Computed values

compound, system, functional, integrated spin magnetization in the atom's Voronoi volume [electrons]
low quartz (SiO2), "C–B defect pair (CSi–BSi), charge 0, spin 1/2, about C1 symmetry, nucleus: Si with 4 O at 1.60 to 1.66 Å, 1.66 Å from the atom with the most spin", PBEsol on HSE06 geometries, -0.002